1. Q³ α-cristobalite SiO2(101) surface (4.9 SiOH nm⁻²), band of the Si-O stretch of OH bonded to Si (mixed with the bend of OH bonded to Si; motion of the slab's own bonds; 2 modes per cell) at the reacting site after the step O-Mo(NMe2)3* → O-MoH(NMe2)2* + MeN=CH2 (earlier: Mo(NMe2)4 binds at O-H and loses NMe2 as HNMe2), 1.6 nm² cell: rev-vdW-DF2 (remark: such values missed their lab check in r2SCAN+rVV10; the product may have lower forms) intensity-weighted ⟨ν̃_harm⟩ 886 cm-1